DFT results

Within DFT (r2SCAN), Mg₂PdAu₂ (C2/m) is found to have an interband ε2 (0.5 eV) of 65, an interband ε2 (0.75 eV) of 72, an interband ε2 (1 eV) of 52, an interband ε2 (1.25 eV) of 24, an interband ε2 (1.5 eV) of 13 and an interband ε2 (2 eV) of 8.0.
Within DFT (r2SCAN), ordered CaIn₀.₅Ga₀.₅ (Fm3̄m) is found to have an interband ε2 (3 eV) of 8.6 and an interband ε2 (5 eV) of 4.8.
Zr4GeTe4 (C2/m) was studied in r2SCAN+rVV10, where its interband ε2 (0.5 eV) equals 9.9, its interband ε2 (0.75 eV) equals 5.4, its interband ε2 (1 eV) equals 11, its interband ε2 (1.25 eV) equals 16, its interband ε2 (1.5 eV) equals 19 and its interband ε2 (2 eV) equals 16.
La₂Cu (I4/mmm) was studied in DFT (r2SCAN), where its interband ε2 (3 eV) equals 8.8 and its interband ε2 (5 eV) equals 5.7.
Within DFT (r2SCAN), Ta2NbRu3 (P4/mmm) is found to have an interband ε2 (0.5 eV) of 74, an interband ε2 (0.75 eV) of 69, an interband ε2 (1 eV) of 44, an interband ε2 (1.25 eV) of 38, an interband ε2 (1.5 eV) of 30 and an interband ε2 (2 eV) of 26.
Within DFT (r2SCAN), ScRu₃C (Pm3̄m) is found to have an interband ε2 (3 eV) of 33 and an interband ε2 (5 eV) of 10.
Within DFT (r2SCAN), Sc₃Pd₂Al₃Si (P6̄2m) is found to have an interband ε2 (0.5 eV) of 67, an interband ε2 (0.75 eV) of 41, an interband ε2 (1 eV) of 39, an interband ε2 (1.25 eV) of 43, an interband ε2 (1.5 eV) of 36 and an interband ε2 (2 eV) of 21.
Within DFT (r2SCAN), La₂AlSn₂ (C2/m) is found to have an interband ε2 (0.5 eV) of 45, an interband ε2 (0.75 eV) of 28, an interband ε2 (1 eV) of 24, an interband ε2 (1.25 eV) of 23, an interband ε2 (1.5 eV) of 20 and an interband ε2 (2 eV) of 19.